1. AlSiTe$_3$ (space group #162), temperature: 300 K: r²SCAN+rVV10 lattice thermal conductivity within one 100 nm grain (a) 4.3 W/(m K), lattice thermal conductivity within one 100 nm grain (b) 4.3 W/(m K), lattice thermal conductivity within one 100 nm grain (c) 0.55 W/(m K)